Compound; Space group; System; Theory; Minimum P-Ti distance [Å]; Minimum P-Al distance [Å]; Distance from P to the nearest ideal Al lattice site (vacant) [Å]
hexagonal Ti₂AlC; P6₃/mmc, hexagonal; V_Al–P complex, P with 6 Ti and 6 Al neighbors; DFT-r2SCAN; 2.81; 3.18; 0.00